Simulation summary

Compound & Symmetry & Case & Functional & Remark & Result \\
\hline
lone Pd atom adsorbed on H-covered Si(100)-2×1 (two H per dimer, one on each Si atom) & - & - & r2SCAN+rVV10 & this method missed its lab check on barriers; the adatom is metastable, as it's lower once it enters or rearranges the surface & hopping diffusion barrier in the easiest direction 0.505 eV; hopping diffusion barrier in the second easiest direction 0.530 eV \\
monoclinic ZrO₂ & No. 14 & aluminum replacing zirconium paired with germanium replacing zirconium (Al_Zr–Ge_Zr), charge 0, spin 1/2, about C1 symmetry, nucleus: Zr with 7 O at 2.03 to 2.29 Å, 2.21 Å from the atom with the most spin & HSE06 hybrid DFT & a lower, rearranged state exists & quadrupole coupling eQVzz/h of ⁹¹Zr 34.0 MHz; field-gradient asymmetry η 0.35; net spin on the atom (in its Voronoi cell) -0.008 electrons; net s spin on the atom (in its PAW sphere) -0.001 electrons; net d spin on the atom (in its PAW sphere) -0.007 electrons \\
hexagonal La₂O₃ & No. 164 & zinc replacing lanthanum (Zn_La), charge -2, spin 1/2, about Cs symmetry, nucleus: La with 7 O at 2.38 to 2.82 Å, 3.73 Å from the atom with the most spin, mean of 3 alike & PBEsol on HSE06 geometries & this charge is never the stable one & net spin on the atom (in its Voronoi cell) 0.038 electrons \\
HCHO* → CH₂* + O* on acac-precovered Ru(0001) (2.5 acac/nm²) & - & 1.59 nm² cell, acac: acetylacetonate & r2SCAN+rVV10//rev-vdW-DF2 & the same calculation in rev-vdW-DF2 missed its lab check on clean surfaces' barriers; the barrier may be too high, as the path starts above the reactants' lowest state; the clean surface's cell may differ in width & energy of the transition state less that on the clean surface, both relative to the gas 0.18 eV \\
Pd₂Al₃ & No. 164 & free-standing 0.52 nm thick (0001) film, 5 atomic layers, both faces Al-terminated and cut 1.02 Å above the next Pd layer, 300 K, current along [1-100] & r2SCAN meta-GGA & not checked against measurements & ballistic conductance per width 4.66 G₀/nm; ballistic conductance per cross-sectional area 0.699 ×10¹⁵ S/m²; ratio to the bulk's ballistic conductance per area 1.28; ratio to the bulk's conductivity (at the same constant relaxation time) 1.27 \\
N monomer on W(100) & - & - & r2SCAN+rVV10 & this method missed its lab check on barriers; probably depends on the cell's size; the slab's magnetism may be an artefact & hopping diffusion barrier in the easiest direction 0.774 eV \\
beta-Ga₂O₃ & - & carbon replacing oxygen paired with lithium replacing gallium (C_O–Li_Ga), charge +1, spin 1/2, on the Ga site with 6 O at a mean 2.00 Å and the O site with 4 Ga at a mean 2.01 Å, about Cs symmetry, nucleus: O with 3 Ga at 1.83 to 1.88 Å, 2.62 Å from the atom with the most spin & r2SCAN on HSE06 geometries & this charge is never the stable one & quadrupole coupling eQVzz/h of ¹⁷O 5.21 MHz; net spin on the atom (in its Voronoi cell) 0.038 electrons \\
bare anatase TiO₂(001) & - & etch step (*Cl)2(*O)TiCl2 → the surface without it + TiCl4(g) (TiCl4 leaving; once the site has reacted with 4 HCl), 1.28 nm² cell & RPBE//r2SCAN+rVV10 & not checked against measurements; it's only for a move to another site; other bonds change too; the saddle may be that of another motion; the surface is metastable, as it has a lower form & overall barrier (largest rise from any state to a later one, desorption included) 0.92 eV \\
amorphous In-Ga-Zn-O (In:Ga:Zn = 1:3:6) & - & O atom (of a hydroxyl; neighbours Ga at 2.00 Å (which has 5 O), Zn at 2.10 Å (4 O), Zn at 2.15 Å (3 O); H at 0.987 Å; 0.99 Å from the defect) at interstitial H (charge -1; as a hydroxyl; nearest metals Zn at 2.6 Å, Zn at 2.6 Å, Zn at 2.6 Å, Ga at 2.6 Å and Zn at 2.8 Å) & r2SCAN meta-GGA & not checked against measurements; a learned potential made the glass; it may ionize in a larger cell; metals trap two of the electrons, and in HSE06 such forms are almost never as stable as charge +1; includes a lasting rearrangement of the glass; without the cell's charged background, about 0.2 eV higher per unit of positive charge; with the core hole its sign may differ & initial-state O 1s binding-energy shift (relative to its element's mean in the defect-free film) 0.39 eV; initial-state O 1s binding-energy shift (relative to the same atom without the defect) 0.55 eV \\
atomic Cl adsorbate on Si-terminated TaSi₂(101̄2) with a preadsorbed Si density of 5.9 per nm² & - & 1.53 nm² cell & r2SCAN+rVV10//rev-vdW-DF2 & the same calculation in rev-vdW-DF2 missed its lab check on clean surfaces; the search may have missed a lower arrangement of the layer & adsorption energy (negative if bound) -3.53 eV; change in adsorption energy from the clean surface (positive if weaker) 0.20 eV \\
m-Hf₀.₅Zr₀.₅O₂ (1̄11) slab in vacuum (P21/c, 6 cation layers) & - & Hf and Zr in alternate planes, with 2 H2O taken up on each face, doped with 1 Ge for Hf per 44 Å² cell, dopants in the outermost cation layer at the face with the higher vacuum level before doping & r2SCAN on r2SCAN+rVV10 geometries & not checked against measurements; includes a lasting rearrangement of the host & solution energy (taking up rutile GeO2 and giving off monoclinic HfO2) 0.466 eV per Ge \\
unpassivated Rh(111) surface & - & reaction MoOCl4 → MoOCl3* + Cl* (dissociative adsorption), 0.99 nm² cell & rev-vdW-DF2//r2SCAN+rVV10 & not checked against measurements; its electronic state is in doubt; r2SCAN+rVV10's magnetism here may be an artefact & adsorption energy before reaction (negative if bound) -3.28 eV; reaction energy (from the separated reactants to the product) -3.80 eV; reaction energy (from the separated reactants to the product, at the best site found) -3.98 eV \\
4H-SiC(0001), with one H on each top Si atom, after replacing 1.0 H per nm² by Cl & - & 0.98 nm² cell & RPBE//r2SCAN+rVV10 & on the hexagonally stacked one of this polytype's two terraces; r2SCAN+rVV10 missed its lab check on level shifts & shift of the vacuum level from the unmodified surface (against the potential deep in the slab) 0.15 eV \\
wurtzite AlN & No. 186 & gallium replacing aluminum paired with a vacant nitrogen site (Ga_Al–Va_N), charge +2, spin 1/2, about Cs symmetry, nucleus: Al with 4 N at 1.87 to 1.91 Å, 3.02 Å from the atom with the most spin, mean of 2 alike & r2SCAN on HSE06 geometries & the sign means little, as η is near 1 & quadrupole coupling eQVzz/h of ²⁷Al 2.58 MHz \\
α-cristobalite SiO2(101) with 4.9 single silanols per nm² & - & band of the bend of OH bonded to Hf and Si (one mode per cell) at the reacting site before the step O-HfBr3* + H → O-HfBr2* + HBr (earlier: HfBr4 binds at O-H and loses Br as HBr), 1.6 nm² cell & rev-vdW-DF2 & not checked against measurements & infrared intensity (per cell, field normal to the surface) 100 km/mol \\
the gas-phase dissociation Ti(MeCp)H3 → TiH3 + MeCp & - & - & ωB97M-V//ωB97X-D3(BJ) & not checked against measurements; unsure, as CCSD(T) disagrees & bond dissociation energy at 0 K 3.79 eV \\
alpha-Al₂O₃ & - & sodium replacing aluminum (Na_Al), charge -1, spin 1/2, about C1 symmetry, nucleus: Al with 6 O at 1.84 to 2.01 Å, 1.87 Å from the atom with the most spin & HSE06 hybrid DFT & the isotropic part lacks core polarization & isotropic ²⁷Al hyperfine coupling a -16.8 MHz; axial ²⁷Al hyperfine coupling b (A∥ = a + 2b) 1.06 MHz \\
amorphous ternary oxide containing gallium and zinc in a mole ratio of 1 to 1 & - & O atom (bonded to 2 Ga and 1 Zn; 2.69 Å from the defect) at an O vacancy holding one H (charge +1; as H on metal; the missing O was bonded to 3 Ga; nearest metals Ga at 1.9 Å, Ga at 2.4 Å, Ga at 2.8 Å, Zn at 2.9 Å and Zn at 3.4 Å) & r2SCAN meta-GGA & such values missed their lab check; a learned potential made the glass & quadrupole coupling C_Q of ¹⁷O 6.52 MHz; field-gradient asymmetry η 0.47 \\
gaseous Ni(OAc)2 & - & name: bis(acetato)nickel & binary-encounter-Bethe (BEB) theory on G0W0 levels//ωB97X-D3(BJ) & not checked against measurements; a ground state's spin is unsure & peak total electron-impact ionization cross section 18.2 Å²; electron energy at the peak of the ionization cross section 98 eV \\
monoclinic (P21/c) HfO2 with Ca on 6.25% of the cation sites and Ta on 12.5% of the cation sites & - & stress-free, one quasi-random Hf26Ta4Ca2O64 cell & HSE06 hybrid DFT & not checked against measurements & shortest edge of the pseudocubic cell 5.129 Å; middle edge of the pseudocubic cell 5.175 Å; longest edge of the pseudocubic cell 5.298 Å \\
bilayer of α-In₂Se₃-type In₂S₃ (fourfold side up) on α-In₂Se₃-type In₂S₃ (fourfold side down) sliding from AbBcA BaCcB to AbBcA CbAaC stacking & - & under a vertical pressure of 2 GPa, sites lettered from the bottom, anions in capitals & HSE06-D3(BJ) on r2SCAN+rVV10 geometries & not checked against measurements; a layer's own planes slip at some shifts, so it may keep its form only by symmetry & change in the electrostatic potential step (vacuum above minus below) 16.4 mV; switchable 2D polarization (half the magnitude of the change in the vertical dipole per area) 0.072 pC/m \\
C diffusion along the coincidence interface of Mo(110) with Si-terminated 3C-SiC(111) & - & matched at 6:5 surface cells, rotated by 19.5°, SiC strained by 2.3% and 0.2% & RPBE & the same calculation in r2SCAN missed its lab check; an idealized interface & segregation energy from its most stable site in bulk Mo (negative if bound) -1.41 eV \\
a single Bi adatom at an A step (with a square microfacet) of Ti(0001) & - & - & DFT (PBEsol) & - & energy at the step's foot relative to the terrace -0.559 eV \\
PF₃(ads) → PF₂(ads) + F(ads) on the Pt(111) surface & - & - & harmonic transition-state theory on rev-vdW-DF2 & this method missed its lab check on barriers & log10 of the forward rate constant in s⁻¹ (200 °C) -1.3; log10 of the forward rate constant in s⁻¹ (300 °C) 1.2; log10 of the forward rate constant in s⁻¹ (400 °C) 2.9; log10 of the backward rate constant in s⁻¹ (300 °C, per site at unit coverages) 9.5; log10 of the reaction probability per collision from the gas (300 °C) -1.0 \\